First-principles data

Crystal; System; Theory; Remark; Relative contribution of the named vibration to the band [%]
hydroxyl-terminated α-Al2O3(0001) (15.3 μ-OH/nm²); "band of the bend of OH bonded to two Al and Ru (mixed with the bend of OH bonded to two Al; the highest in wavenumber of 3 such; one mode per cell) at the reacting site after the step O-H* + RuCp2 → O-Ru(C5H5)* + CpH, cell covering 1.4 square nanometres"; r²SCAN+rVV10; the product may have lower forms; 55
hydroxylated (-111)-oriented monoclinic HfO2 surface with 2.3 × 10¹⁴ terminal and 2.3 × 10¹⁴ bridging OH per cm²; band of the bend of OH bonded to Hf (one mode per cell) at the reacting site after the step O-H* + RuCp2 → O-Ru(C5H5)* + CpH, cell covering 1.3 square nanometres; r²SCAN+rVV10; the product may have lower forms; 78
amorphous InGaZnO4 with 6.9 OH/nm²; "band of the scissor of CH2 bonded to C and N (mixed with the antisymmetric deformation of CH3 bonded to C; 2 modes per cell) at the reacting site before the step O-SiH2(NEt2)* + H2O → O-SiH2(OH)* + HNEt2 (earlier: SiH2(NEt2)2 binds at O-H and loses NEt2 as HNEt2), cell covering 1.2 square nanometres"; r²SCAN+rVV10; one small patch, and a learned potential made the glass; 62
bare (110)-oriented Mo; "band of the skeletal bend at O bonded to C and two Mo (mixed with the Mo-O stretch of O bonded to C and two Mo; one mode per cell) at the reacting site after the step OMe* → H2C=O* + H* (earlier: OMe is adsorbed alone), cell covering 1.1 square nanometres"; r²SCAN+rVV10; the product may have lower forms; 34
α-cristobalite SiO2(101) with 4.9 single silanols per nm²; "band of the bend of OH bonded to Si (mixed with the Si-O stretch of OH bonded to Si; motion of the slab's own bonds; the lower in wavenumber of 2 such; one mode per cell) at the reacting site before the step Zn-O-H* + Hf(NMe2)4 → Zn-O-Hf(NMe2)3* + HNMe2 (earlier: ZnMe2 binds at O-H and loses Me as CH4, then H2O replaces the grafted group's Me with OH, releasing CH4), 1.6 nm² cell"; r²SCAN+rVV10; -; 50
otherwise H-terminated Si(110); "band of the wag of SiH2 bonded to C and Ge (mixed with the rock of CH3 bonded to Si; Si-C stretch of CH3 bonded to Si; one mode per cell) at the reacting site after the step SiH3CH3(g) → SiH2CH3* + H* (at two bonded surface atoms (bare Ge and bare Ge)), cell covering 1.3 square nanometres"; r²SCAN+rVV10; the product may have lower forms; 35